| Crystal | Case | Theory | Remark | 0 K thermochemical threshold energy [eV] |
|---|---|---|---|---|
| gas-phase reaction e + SbH → Sb⁺ + H + 2e | - | CCSD(T)//ωB97X-D3(BJ) | not checked against measurements; an atom's spin-orbit lowering may be too small | 11.12 |
| gas-phase ion-pair formation e⁻ + TiCl3(NEt2) → TiCl3⁻ + NEt2⁺ (rearranged) + e⁻ | - | PBE0-D3(BJ)//ωB97X-D3(BJ) | not checked against measurements | 6.14 |
| gas-phase dissociative electron attachment e⁻ + Si(O)HMe → SiHMe⁻ + O | - | CCSD(T)//ωB97X-D3(BJ) | not checked against measurements | 5.73 |
| gas-phase dissociative ionization e⁻ + SiH3(hmds) → SiH2(hmds)⁺ + H + 2 e⁻ | hmds: bis(trimethylsilyl)amido | ωB97M-V//ωB97X-D3(BJ) | not checked against measurements | 9.79 |